We ran binary-encounter-Bethe (BEB) theory on G0W0 levels//ωB97X-D3(BJ) on gaseous Fe(CO)5 (name: pentacarbonyliron) (remark: not checked against measurements) and found that its total electron-impact ionization cross section at 70 eV is 17.6 Å², its total electron-impact ionization cross section at 100 eV is 18.3 Å², its total electron-impact ionization cross section at 200 eV is 16.2 Å², its total electron-impact ionization cross section at 500 eV is 10.4 Å² and its total electron-impact ionization cross section at 1000 eV is 6.57 Å².
We ran binary-encounter-Bethe (BEB) theory on G0W0 levels//ωB97X-D3(BJ) on gaseous RhH(PF3)2 (name: hydridobis(trifluorophosphine)rhodium) (remark: not checked against measurements) and found that its total electron-impact ionization cross section at 70 eV is 18.3 Å², its total electron-impact ionization cross section at 100 eV is 18.9 Å², its total electron-impact ionization cross section at 200 eV is 16.6 Å², its total electron-impact ionization cross section at 500 eV is 10.6 Å² and its total electron-impact ionization cross section at 1000 eV is 6.64 Å².
When gaseous Mn(CF3)(CO)4 (name: tetracarbonyl(trifluoromethyl)manganese) is calculated with binary-encounter-Bethe (BEB) theory on G0W0 levels//ωB97X-D3(BJ) (remark: not checked against measurements), the total electron-impact ionization cross section at 70 eV is 19.6 Å², the total electron-impact ionization cross section at 100 eV is 20.6 Å², the total electron-impact ionization cross section at 200 eV is 18.4 Å², the total electron-impact ionization cross section at 500 eV is 11.9 Å² and the total electron-impact ionization cross section at 1000 eV is 7.54 Å².
When gaseous Mn(SiH3)(CO)5 (name: pentacarbonyl(silyl)manganese) is calculated with binary-encounter-Bethe (BEB) theory on G0W0 levels//ωB97X-D3(BJ) (remark: not checked against measurements), the total electron-impact ionization cross section at 70 eV is 22.3 Å², the total electron-impact ionization cross section at 100 eV is 22.6 Å², the total electron-impact ionization cross section at 200 eV is 19.2 Å², the total electron-impact ionization cross section at 500 eV is 12.0 Å² and the total electron-impact ionization cross section at 1000 eV is 7.44 Å².
When gaseous HfCl4(PMe3) (name: tetrachloro(trimethylphosphine)hafnium) is calculated with binary-encounter-Bethe (BEB) theory on G0W0 levels//ωB97X-D3(BJ) (remark: not checked against measurements), the total electron-impact ionization cross section at 70 eV is 31.0 Å², the total electron-impact ionization cross section at 100 eV is 29.6 Å², the total electron-impact ionization cross section at 200 eV is 22.8 Å², the total electron-impact ionization cross section at 500 eV is 13.1 Å² and the total electron-impact ionization cross section at 1000 eV is 7.83 Å².
When gaseous GaMe2(CH2tBu) (name: dimethyl(neopentyl)gallium) is calculated with binary-encounter-Bethe (BEB) theory on G0W0 levels//ωB97X-D3(BJ) (remark: not checked against measurements), the total electron-impact ionization cross section at 70 eV is 24.8 Å², the total electron-impact ionization cross section at 100 eV is 24.0 Å², the total electron-impact ionization cross section at 200 eV is 19.0 Å², the total electron-impact ionization cross section at 500 eV is 11.3 Å² and the total electron-impact ionization cross section at 1000 eV is 6.91 Å².
We ran binary-encounter-Bethe (BEB) theory on G0W0 levels//ωB97X-D3(BJ) on gaseous VCl3(NHtBu) (name: (tert-butylamido)trichlorovanadium) (remark: not checked against measurements) and found that its total electron-impact ionization cross section at 70 eV is 27.4 Å², its total electron-impact ionization cross section at 100 eV is 26.6 Å², its total electron-impact ionization cross section at 200 eV is 21.1 Å², its total electron-impact ionization cross section at 500 eV is 12.4 Å² and its total electron-impact ionization cross section at 1000 eV is 7.49 Å².
When gaseous NiI(NH2) (name: amidoiodonickel) is calculated with binary-encounter-Bethe (BEB) theory on G0W0 levels//ωB97X-D3(BJ) (remark: not checked against measurements), the total electron-impact ionization cross section at 70 eV is 11.6 Å², the total electron-impact ionization cross section at 100 eV is 11.2 Å², the total electron-impact ionization cross section at 200 eV is 9.16 Å², the total electron-impact ionization cross section at 500 eV is 5.68 Å² and the total electron-impact ionization cross section at 1000 eV is 3.56 Å².